| crystal | method | remark | heat of reaction ΔH at 298 K [kJ/mol] |
|---|---|---|---|
| gas-phase CH3OH activation by IrH(PF3)3 through oxidative addition to yield IrH2(CH3O)(PF3)3 | PW6B95-D3(BJ)//ωB97X-D3(BJ) | the same calculation in ωB97M-V missed its lab check on transition metals' reaction enthalpies; a species has a lower, rearranged form; strong spin-orbit coupling is left out; a species is a high-lying triplet, not what would really form | 252.6 |
| exchange reaction SnCl4(g) + SiH(CH3)3(g) → SnHCl3(g) + SiCl(CH3)3(g) | r2SCAN-D4//ωB97X-D3(BJ) | not checked against measurements | -45.5 |